Relaxed structures from a DFT study of O on Sb's site at the Al core of the 30° Shockley partial in AlSb (F-43m)

They can include metastable forms and reference structures, such as a clean host or a free molecule. Learned potentials proposed many of the starting structures, and made any amorphous part.

The defect in the dipole's cell (Al288OSb287, charge -1), relaxed in r2SCAN:
576
Lattice="23.3494 -21.4254 1.0394 22.1577 21.4254 -0.9375 0 0 17.4789" pbc="T T T"
Sb 13.606 10.253 -0.38
Sb 28.791 10.228 -0.254
Al 16.148 11.138 -0.251
Al 31.291 11.149 -0.346
Sb 18.737 6.684 -0.203
Sb 26.32 6.662 -0.184
Al 21.27 7.56 -0.174
Al 28.833 7.554 -0.248
Sb 21.231 10.235 -0.188
Al 23.758 11.117 -0.19
Sb 16.166 13.82 -0.22
Sb 23.75 13.794 -0.151
Al 18.707 14.699 -0.152
Al 26.269 14.683 -0.187
Sb 23.898 3.104 -0.086
Al 18.816 4.011 -0.132
Al 26.419 3.987 -0.106
Sb 18.766 17.376 -0.062
Sb 26.291 17.36 -0.103
Al 21.306 18.276 -0.041
Sb 14.128 -0.485 0.141
Sb 21.53 -0.447 0.069
Sb 29.341 -0.41 0.124
Al 24.055 0.431 0.06
Al 16.588 0.458 0.055
Sb 26.788 -3.989 0.246
Al 21.666 -3.118 0.195
Al 31.883 0.64 0.23
Al 14.147 -3.167 0.299
Al 29.334 -3.097 0.325
Sb 31.905 -7.566 0.449
Al 11.685 -6.862 0.493
Sb 11.713 -4.232 0.504
Sb 9.133 -7.621 0.631
Al 34.387 -6.501 0.62
Sb 34.319 -3.761 0.661
Al 6.636 -3.153 0.766
Al 36.927 -3.031 0.937
Sb 6.686 -0.459 0.927
Al 4.231 0.48 1.039
Sb 44.855 -0.466 1.16
Al 42.347 0.44 1.224
Sb 36.914 -0.35 1.309
Sb 4.597 3.137 1.317
Al 7.169 4.007 1.395
Sb 7.231 6.686 1.5
Al 37.56 4.068 1.584
Sb 37.604 6.736 1.632
Al 9.785 7.544 1.712
O 32.772 0.4 1.791
Sb 12.444 3.073 1.831
Sb 35.036 3.303 1.774
Al 32.577 7.646 1.787
Sb 32.565 10.303 1.817
Al 12.336 11.178 1.779
Sb 14.913 6.683 1.88
Sb 30.096 6.689 1.93
Sb 17.426 10.249 1.946
Al 27.534 11.109 1.945
Sb 10.434 -0.666 1.993
Al 14.975 4.006 1.961
Al 30.214 4.012 2.045
Sb 22.537 6.668 2.019
Al 25.062 7.549 2.005
Al 17.451 7.57 1.968
Sb 25.016 10.225 1.992
Al 19.961 11.129 1.996
Sb 19.968 13.807 2.034
Sb 27.518 13.783 1.981
Al 22.498 14.694 2.046
Sb 20.094 3.115 2.076
Sb 27.702 3.092 2.063
Al 22.622 3.993 2.086
Sb 22.545 17.371 2.136
Al 25.07 18.276 2.111
Sb 25.366 -0.454 2.235
Al 27.904 0.406 2.231
Al 22.901 -17.396 2.35
Sb 17.756 -0.444 2.3
Al 12.824 0.447 2.257
Al 20.272 0.447 2.254
Al 34.509 0.747 2.333
Sb 20.382 -18.304 2.381
Sb 22.979 -14.719 2.436
Sb 22.948 -4.01 2.386
Al 17.89 -3.118 2.409
Al 25.475 -3.123 2.404
Al 17.956 -13.809 2.491
Al 25.507 -13.827 2.452
Sb 25.54 -11.15 2.487
Sb 17.973 -11.135 2.525
Al 28.072 -10.262 2.542
Al 20.49 -10.247 2.482
Sb 20.476 -7.572 2.468
Sb 28.075 -7.587 2.52
Al 15.425 -6.699 2.547
Al 22.999 -6.683 2.457
Sb 15.385 -4.024 2.5
Sb 30.597 -4.04 2.532
Al 30.613 -6.7 2.611
Al 10.397 -3.281 2.616
Sb 33.161 -11.187 2.708
Al 12.935 -10.278 2.664
Sb 12.923 -7.615 2.704
Sb 35.695 -7.552 2.774
Al 7.87 -6.755 2.834
Sb 7.882 -4.09 2.9
Al 32.994 -2.79 2.909
Al 38.238 -6.68 2.988
Al 8.152 0.456 2.998
Sb 38.282 -3.999 3.069
Al 40.842 -3.139 3.162
Sb 3.054 -0.465 3.231
Al 0.554 0.45 3.291
Sb 41.009 -0.458 3.352
Al 38.482 0.425 3.412
Al 32.178 -0.274 3.532
Sb 8.497 3.08 3.564
Sb 38.775 3.106 3.723
Al 36.356 7.61 3.838
Al 11.079 3.908 3.949
Al 33.756 4.196 3.948
Sb 11.073 6.611 3.928
Sb 33.821 6.833 3.966
Al 13.609 7.555 4.042
Sb 13.605 10.25 3.991
Al 31.307 11.143 4.029
Sb 31.482 2.837 4.062
Al 28.848 7.561 4.123
Sb 28.799 10.236 4.122
Al 16.143 11.146 4.118
Sb 16.155 13.832 4.146
Sb 16.266 3.115 4.188
Al 18.806 4 4.242
Al 26.426 3.977 4.231
Sb 18.729 6.676 4.168
Sb 26.334 6.659 4.182
Al 21.264 7.557 4.198
Sb 21.23 10.235 4.182
Al 23.758 11.12 4.182
Sb 23.76 13.799 4.219
Al 18.696 14.706 4.218
Al 26.283 14.691 4.184
Sb 29.381 -0.465 4.289
Sb 23.904 3.103 4.275
Sb 18.745 17.384 4.309
Sb 26.332 17.373 4.265
Al 21.282 18.279 4.33
Sb 21.576 -0.45 4.428
Al 24.094 0.43 4.407
Sb 24.146 -18.297 4.529
Al 26.685 -17.393 4.549
Al 16.427 0.451 4.452
Al 19.121 -17.403 4.577
Sb 26.767 -14.718 4.64
Al 21.714 -13.826 4.628
Sb 19.163 -4.014 4.59
Sb 26.743 -4.024 4.612
Al 21.678 -3.122 4.561
Al 29.268 -3.119 4.639
Sb 13.891 -0.466 4.567
Sb 19.196 -14.723 4.66
Al 29.309 -13.834 4.715
Sb 29.349 -11.155 4.74
Sb 21.743 -11.148 4.665
Al 16.716 -10.253 4.722
Al 24.268 -10.257 4.668
Sb 16.701 -7.582 4.716
Sb 24.262 -7.582 4.651
Al 19.214 -6.688 4.654
Al 26.793 -6.695 4.687
Al 14.103 -3.136 4.675
Sb 14.211 -11.157 4.814
Sb 31.907 -7.585 4.824
Al 31.892 -10.269 4.871
Al 11.625 -6.691 4.872
Sb 11.591 -3.992 4.889
Sb 34.485 -3.99 4.894
Sb 9.128 -7.612 5.006
Al 34.445 -6.662 4.952
Al 6.7 -3.157 5.132
Al 34.784 0.638 5.061
Sb 6.96 -0.474 5.239
Al 37.022 -3.098 5.269
Al 4.425 0.449 5.37
Sb 44.749 -0.46 5.537
Sb 37.204 -0.429 5.589
Al 42.23 0.445 5.593
Sb 4.627 3.121 5.676
Al 7.186 3.997 5.746
Al 37.531 4.05 5.913
Sb 7.241 6.677 5.858
Sb 35.043 3.165 6.02
Sb 37.599 6.719 6.002
Al 9.79 7.539 6.078
Sb 12.404 3.048 6.226
Al 30.24 3.891 6.205
Al 32.577 7.617 6.184
Sb 32.563 10.28 6.202
Al 12.343 11.156 6.165
Al 14.954 3.981 6.342
Sb 30.118 6.6 6.261
Sb 14.9 6.665 6.257
Al 17.442 7.56 6.338
Sb 17.42 10.242 6.311
Al 27.532 11.103 6.317
Sb 32.801 -0.526 6.407
Sb 20.102 3.114 6.442
Sb 27.708 3.067 6.398
Al 22.63 3.991 6.448
Sb 22.539 6.666 6.386
Al 25.065 7.541 6.364
Sb 25.014 10.218 6.361
Al 19.957 11.125 6.363
Sb 19.968 13.804 6.396
Sb 27.511 13.776 6.359
Al 22.497 14.695 6.41
Al 27.982 0.391 6.458
Sb 22.549 17.374 6.492
Al 25.074 18.283 6.464
Sb 17.783 -0.451 6.603
Sb 25.414 -0.458 6.576
Al 20.292 0.444 6.586
Al 22.88 -17.399 6.721
Sb 20.353 -18.305 6.751
Sb 22.968 -14.722 6.805
Al 25.497 -13.825 6.823
Sb 20.47 -7.576 6.844
Al 22.993 -6.688 6.829
Sb 15.386 -4.035 6.841
Sb 22.94 -4.013 6.763
Al 17.89 -3.124 6.763
Al 25.465 -3.129 6.768
Al 12.676 0.43 6.811
Al 17.95 -13.818 6.859
Sb 17.967 -11.142 6.899
Sb 25.536 -11.149 6.856
Al 20.484 -10.252 6.855
Al 28.071 -10.264 6.913
Sb 28.075 -7.589 6.886
Al 15.427 -6.71 6.902
Sb 30.604 -4.018 6.865
Al 12.931 -10.294 6.998
Sb 12.924 -7.63 6.998
Al 30.61 -6.687 6.979
Al 33.154 -3.085 6.992
Sb 33.164 -11.194 7.079
Sb 35.709 -7.582 7.171
Al 7.863 -6.766 7.215
Al 10.371 -3.277 7.193
Sb 7.859 -4.104 7.309
Al 38.243 -6.684 7.372
Sb 38.285 -3.999 7.474
Al 40.838 -3.129 7.547
Sb 3.087 -0.455 7.518
Al 0.579 0.453 7.592
Al 7.996 0.483 7.554
Sb 10.37 -0.659 7.81
Sb 40.942 -0.444 7.771
Al 38.404 0.48 7.863
Sb 8.458 3.11 7.957
Sb 38.733 3.145 8.096
Al 36.347 7.606 8.206
Al 11.055 3.923 8.333
Al 33.86 3.997 8.281
Sb 11.064 6.62 8.304
Sb 33.852 6.687 8.319
Al 13.606 7.551 8.42
Sb 13.609 10.242 8.375
Al 31.293 11.133 8.394
Sb 31.389 3.083 8.486
Sb 26.334 6.638 8.541
Sb 18.736 6.684 8.537
Al 28.856 7.504 8.455
Sb 28.8 10.19 8.475
Al 16.149 11.136 8.489
Al 23.754 11.116 8.55
Sb 16.169 13.819 8.516
Al 31.612 0.415 8.599
Sb 16.288 3.116 8.557
Sb 23.911 3.092 8.638
Al 18.818 4.01 8.607
Al 26.438 3.957 8.584
Al 21.269 7.559 8.565
Sb 21.227 10.236 8.552
Sb 23.745 13.795 8.59
Al 18.708 14.703 8.585
Al 26.264 14.686 8.553
Sb 26.284 17.363 8.638
Sb 18.768 17.381 8.672
Al 21.306 18.282 8.696
Sb 29.109 -0.481 8.751
Sb 21.559 -0.45 8.793
Al 24.097 0.421 8.75
Al 16.593 0.459 8.799
Sb 24.153 -18.297 8.885
Al 19.1 -17.403 8.95
Al 26.693 -17.396 8.903
Al 21.664 -3.122 8.932
Sb 14.131 -0.486 8.883
Sb 19.191 -14.723 9.031
Sb 26.772 -14.72 9
Al 21.711 -13.828 8.998
Sb 21.744 -11.151 9.034
Al 24.269 -10.259 9.038
Sb 24.262 -7.584 9.02
Al 19.199 -6.686 9.025
Sb 19.145 -4.01 8.962
Sb 26.752 -4.026 8.972
Al 14.147 -3.169 9.04
Al 29.29 -3.144 9.006
Al 29.316 -13.843 9.078
Sb 29.353 -11.16 9.107
Al 16.701 -10.257 9.092
Sb 16.682 -7.582 9.089
Al 26.792 -6.699 9.053
Sb 14.185 -11.145 9.183
Al 31.893 -10.267 9.238
Sb 31.907 -7.578 9.191
Al 11.683 -6.868 9.232
Sb 11.713 -4.236 9.244
Al 34.44 -6.637 9.322
Sb 34.465 -3.944 9.255
Sb 9.133 -7.634 9.373
Al 6.631 -3.151 9.506
Al 37.014 -3.07 9.672
Sb 6.678 -0.457 9.665
Al 4.222 0.481 9.774
Sb 44.841 -0.459 9.88
Al 42.328 0.447 9.925
Sb 37.157 -0.402 10.08
Sb 4.594 3.137 10.055
Al 7.166 4.007 10.135
Sb 7.23 6.686 10.241
Al 37.553 4.075 10.33
Sb 37.609 6.739 10.375
Sb 35.054 3.241 10.514
Al 9.784 7.544 10.455
Al 32.594 7.599 10.509
Sb 32.569 10.267 10.549
Al 12.338 11.171 10.537
Sb 12.445 3.072 10.572
Sb 14.912 6.686 10.631
Sb 10.431 -0.667 10.735
Al 14.976 4.007 10.705
Al 30.183 3.971 10.704
Sb 30.105 6.654 10.654
Al 25.07 7.534 10.73
Al 17.451 7.572 10.709
Sb 25.019 10.213 10.724
Sb 17.423 10.251 10.689
Al 19.959 11.132 10.736
Al 27.538 11.095 10.667
Sb 27.518 13.773 10.712
Sb 20.104 3.111 10.811
Sb 27.675 3.088 10.8
Al 22.635 3.983 10.816
Sb 22.543 6.66 10.753
Sb 19.962 13.811 10.776
Al 22.492 14.697 10.786
Sb 32.726 -0.461 10.912
Al 27.853 0.417 10.936
Sb 22.537 17.376 10.878
Al 25.063 18.28 10.851
Sb 25.339 -0.466 10.977
Sb 17.777 -0.444 11.037
Al 12.823 0.446 10.998
Al 20.301 0.443 10.988
Sb 20.367 -18.301 11.109
Al 22.891 -17.398 11.083
Sb 22.944 -4.015 11.126
Al 17.892 -3.119 11.149
Al 25.472 -3.137 11.137
Sb 22.976 -14.721 11.172
Al 17.96 -13.808 11.232
Al 25.505 -13.829 11.19
Sb 25.539 -11.152 11.225
Al 20.488 -10.249 11.221
Sb 20.472 -7.575 11.207
Al 22.994 -6.688 11.196
Sb 15.387 -4.027 11.239
Sb 17.972 -11.135 11.265
Al 28.073 -10.265 11.28
Sb 28.071 -7.589 11.256
Al 15.424 -6.704 11.286
Al 30.606 -6.695 11.348
Sb 30.568 -4.021 11.252
Al 12.933 -10.29 11.4
Sb 12.923 -7.625 11.442
Al 10.395 -3.282 11.354
Al 33.09 -3.077 11.353
Al 35.037 0.713 11.38
Sb 33.161 -11.187 11.452
Sb 35.705 -7.56 11.542
Al 7.867 -6.756 11.568
Sb 7.879 -4.091 11.637
Al 38.253 -6.7 11.738
Al 8.147 0.457 11.736
Sb 38.309 -4.022 11.831
Al 40.866 -3.145 11.913
Sb 3.042 -0.461 11.966
Al 0.539 0.454 12.024
Sb 41.128 -0.474 12.117
Al 38.636 0.409 12.201
Sb 8.497 3.081 12.304
Sb 38.786 3.108 12.465
Al 36.365 7.614 12.582
Al 11.078 3.909 12.688
Al 33.871 4.182 12.714
Sb 11.073 6.612 12.669
Sb 33.829 6.823 12.711
Al 13.605 7.565 12.793
Al 28.845 7.559 12.842
Sb 28.8 10.234 12.847
Sb 13.598 10.265 12.756
Al 31.309 11.14 12.751
Sb 16.272 3.113 12.926
Sb 31.436 3.106 12.902
Sb 18.734 6.675 12.905
Sb 26.334 6.657 12.921
Al 21.269 7.554 12.932
Sb 21.232 10.232 12.917
Al 16.143 11.144 12.867
Al 23.761 11.116 12.914
Sb 16.152 13.828 12.906
Al 26.283 14.688 12.915
Sb 23.903 3.1 13.02
Al 18.813 3.998 12.978
Al 26.418 3.978 12.985
Sb 23.76 13.797 12.954
Al 18.694 14.702 12.968
Sb 26.33 17.372 13
Sb 18.741 17.38 13.071
Al 21.28 18.278 13.081
Sb 29.071 -0.462 13.187
Sb 21.593 -0.449 13.18
Al 16.435 0.449 13.186
Al 24.115 0.432 13.176
Al 31.573 0.42 13.177
Sb 24.14 -18.294 13.265
Al 19.127 -17.399 13.319
Al 26.681 -17.39 13.286
Sb 19.168 -4.012 13.331
Al 21.685 -3.122 13.305
Sb 13.897 -0.466 13.303
Sb 19.206 -14.718 13.4
Sb 26.768 -14.714 13.379
Al 21.722 -13.823 13.367
Sb 21.747 -11.144 13.404
Al 24.272 -10.254 13.407
Sb 24.263 -7.578 13.391
Al 19.217 -6.685 13.395
Al 26.794 -6.695 13.427
Sb 26.747 -4.022 13.352
Al 14.104 -3.137 13.412
Al 29.278 -3.127 13.408
Al 29.31 -13.826 13.455
Sb 29.353 -11.144 13.48
Al 16.72 -10.25 13.462
Sb 16.703 -7.579 13.456
Sb 14.214 -11.154 13.554
Al 31.894 -10.251 13.609
Sb 31.911 -7.558 13.562
Al 11.625 -6.692 13.607
Sb 11.592 -3.993 13.626
Sb 34.456 -3.885 13.623
Sb 9.128 -7.615 13.735
Al 34.438 -6.592 13.689
Al 6.697 -3.156 13.869
Al 37.044 -3.098 14.018
Sb 6.953 -0.472 13.976
Al 35.101 0.717 14.002
Al 4.417 0.452 14.107
Sb 44.779 -0.462 14.297
Sb 37.43 -0.469 14.416
Al 42.273 0.446 14.375
Sb 4.624 3.125 14.414
Al 7.185 4 14.484
Sb 7.242 6.683 14.597
Al 37.598 4.09 14.675
Sb 37.628 6.753 14.747
Al 9.792 7.548 14.815
Sb 35.111 3.258 14.854
Al 32.578 7.651 14.915
Sb 32.564 10.307 14.934
Al 12.324 11.218 14.914
Sb 12.405 3.047 14.963
Sb 14.903 6.663 14.996
Sb 30.094 6.697 15.029
Al 27.533 11.105 15.047
Al 14.956 3.979 15.078
Al 30.161 4.022 15.058
Sb 22.54 6.668 15.124
Al 25.064 7.546 15.105
Al 17.445 7.558 15.077
Sb 17.425 10.238 15.054
Sb 25.015 10.222 15.097
Al 19.962 11.121 15.102
Sb 19.972 13.8 15.139
Sb 27.513 13.778 15.091
Al 22.501 14.691 15.149
Sb 20.102 3.115 15.182
Sb 27.674 3.099 15.187
Al 22.629 3.993 15.195
Sb 22.553 17.37 15.235
Al 25.078 18.28 15.204
Sb 17.783 -0.451 15.341
Al 20.291 0.446 15.328
Sb 25.389 -0.448 15.401
Sb 33.005 -0.328 15.402
Al 27.93 0.433 15.414
Sb 20.363 -18.299 15.494
Al 22.888 -17.394 15.463
Sb 22.976 -14.715 15.546
Sb 22.954 -4.005 15.507
Al 17.892 -3.123 15.502
Al 25.483 -3.122 15.526
Al 12.676 0.429 15.546
Al 17.976 -13.796 15.6
Al 25.503 -13.816 15.564
Sb 17.981 -11.124 15.64
Sb 25.544 -11.138 15.597
Al 20.497 -10.24 15.595
Sb 20.479 -7.565 15.585
Sb 28.086 -7.567 15.628
Al 15.43 -6.704 15.64
Al 23.003 -6.679 15.573
Sb 15.388 -4.031 15.579
Sb 30.606 -3.976 15.629
Al 12.936 -10.281 15.736
Al 28.079 -10.247 15.655
Sb 12.926 -7.62 15.736
Al 30.62 -6.658 15.719
Sb 33.163 -11.182 15.816
Al 33.129 -2.995 15.762
Sb 35.667 -7.494 15.942
Al 7.865 -6.766 15.946
Al 10.372 -3.276 15.929
Sb 7.86 -4.104 16.043
Al 38.229 -6.677 16.127
Sb 38.249 -3.998 16.247
Al 40.817 -3.131 16.306
Sb 3.098 -0.458 16.264
Al 7.994 0.483 16.291
Al 0.594 0.453 16.351
Sb 10.37 -0.659 16.544
Sb 40.988 -0.452 16.562
Al 38.456 0.462 16.705
Sb 8.458 3.111 16.693
Sb 38.769 3.137 16.852
Al 36.369 7.643 16.946
Sb 11.064 6.622 17.039
Al 11.056 3.924 17.069
Al 33.865 4.137 17.052
Sb 33.856 6.794 17.067
Al 13.604 7.558 17.15
Sb 16.288 3.115 17.293
Sb 31.4 3.221 17.265
Sb 24.158 -18.295 17.629
Al 26.697 -17.392 17.644
Al 19.126 -17.398 17.702
Sb 26.775 -14.716 17.74
Al 21.721 -13.82 17.741
Sb 19.148 -4.005 17.702
Sb 19.203 -14.717 17.774
Al 29.319 -13.836 17.817
Sb 29.356 -11.152 17.848
Sb 21.755 -11.14 17.774
Al 16.713 -10.24 17.832
Al 24.279 -10.244 17.779
Sb 16.688 -7.568 17.829
Sb 24.281 -7.566 17.762
Al 19.205 -6.679 17.766
Al 26.813 -6.669 17.8
Sb 14.197 -11.115 17.924
Al 31.897 -10.257 17.975
